According to PBEsol, MoReGaC [P-3m1] (remark: without LO-TO splitting) has a highest Γ-point phonon frequency of 664 cm^-1.